Calculated properties

We ran HSE06 hybrid DFT on a neutral Ni-on-Pt antisite in Fe₃PtPdNi₃ (P4mm) (pure-element reservoirs, 32-atom supercell) (remark: doubtful: it includes the strain energy of another functional's geometry) and found that its E_form is 0.78 eV.

We ran r2SCAN meta-GGA on a neutral La-site vacancy in La₂Ni₄AlP₃ (P-4m2) (pure-element reservoirs, 30-atom supercell) and found that its E_form is 4.50 eV.

We ran DFT (PBEsol) on Ga₄Bi₃Sb (P-43m) and found that its formation enthalpy is 0.01 eV atom⁻¹.

We ran DFT-LDA on SrGa₄O₇ (C2/c) (remark: doubtful: it includes the strain energy of another functional's geometry) and found that its formation enthalpy is -2.42 eV atom⁻¹.

We ran HSE06 hybrid DFT on HfNiAuAl (P-3m1) and found that its DOS within ~0.4 eV of EF is 0.328 states/eV per atom.

We ran PBEsol+DMFT on FePd₂Cu(100) (I4/mmm) (3.9 Å thin film) and found that its maximum PM-phase persistent d-shell moment is 2.961 Bohr magnetons and its maximum instantaneous local moment of a d shell is 3.047 Bohr magnetons.

We ran r2SCAN meta-GGA on a neutral Si-site vacancy (site 7 of 8) in SnGe₂Si₄ (Imm2) (28-atom supercell) and found that its mean outward relaxation of the nearest neighbours around the defect is -0.336 Å and its largest displacement magnitude among host-lattice atoms is 1.101 Å.

We ran r2SCAN+rVV10 on In₇NiSe₈ (P3m1) (two solute atoms near each other) (remark: doubtful: the reference from which the result counts may be unsound) and found that its defect pairing energy (negative when pairing is favourable) is -0.211 eV.

We ran HSE06 hybrid DFT on a vanadium-on-Mo substitution (next to 8 W) in TaW₃Mo₄ (Pmmm) (1 of 16 replaced) and found that its DOS within ~0.4 eV of EF is 0.370 states/eV per atom.

When S substituting for O (next to 3 Ni) in Ni3Zn2O8 (C2/m) (12.5% S) is calculated with WC (remark: doubtful: the moment doesn't fit the electron count, so bands are partly filled on this k-mesh), the total magnetization of the cell is 0.906 Bohr magnetons and the largest on-site spin moment is 0.489 Bohr magnetons.

We ran DFT (PBEsol) on Ca₂PtAu(010) (P2₁/m) (6.6 Å thin film) and found that its electron work function is 3.32 eV.

We ran r2SCAN meta-GGA on SrHf₁₄Si₉ (C2/m) (middle impurity pair) and found that its DOS within ~0.4 eV of EF is 0.503 states/eV per atom.

When neutral interstitial Cl in Cd₃AsCl₂Br (Pm) (28-atom supercell) is calculated with HSE06 hybrid DFT (remark: doubtful: a hybrid seldom loses a moment, so this one has probably kept a false state from its start), the calculated maximum gap around the Fermi energy is 1.470 eV, the calculated highest occupied to lowest unoccupied eigenvalue gap is 0.000 eV, the total magnetization of the cell is 0.000 Bohr magnetons and the largest on-site spin moment is 0.000 Bohr magnetons.

We ran rev-vdW-DF2 on a Sb-on-Sc substitution in ScZrN₂ (P4/mmm) (1 of 8 replaced) (remark: doubtful: it includes the strain energy of another functional's geometry) and found that its substitution energy E_sub is 7.59 eV.

When a Sb-on-As substitution in YPdAs (P4/nmm) (1 of 8 replaced) is calculated with r2SCAN meta-GGA, the substitution energy E_sub is 0.58 eV.

When Cu substituting for Pd in BaPd2Al3 (P6/mmm) (1 in 12) is calculated with HSE06 hybrid DFT, the DOS within ~0.4 eV of EF is 0.512 states/eV per atom.